Computed values

## Hf3PtAl3Ge2 (P-62m), (10-10) surface, 17.6 Å film
r²SCAN results
WF: 3.68 eV

## (10-10) EuCdSn surface (P6_3mc), film thickness 12.7 Å
PBEsol results
WF: 4.37 eV

## WC-type HfS (P-6m2), (11-20) surface, 10.1 Å film
LDA results
WF: 3.93 eV

## WPd3, (100) film, about 9 Å thick ({0001} on the underlying hexagonal axes), with Au for the outermost Pd
HSE12s results
WF: 5.20 eV